Simulation summary

According to r²SCAN+rVV10, ZrCl4 adsorbed on a full inhibitor layer of butanethiol (bound by BuSH + OH* → C4H9S* + H2O; 3.3 per nm²), less one molecule per cell, on amorphous HfO₂ with 6.7×10¹⁴ OH/cm² (slab cell with a surface area of 1.19 nm²) (remark: one patch of a glass that a learned potential made) has a shortest distance from the molecule's Cl to the surface's Hf of 2.79 Å, a shortest distance from the molecule's Zr to the surface's O of 2.04 Å, a height of the precursor's Zr above the undisturbed layer's top heavy atom of -0.1 Å and a net Bader charge of the adsorbed molecule of -0.11 e.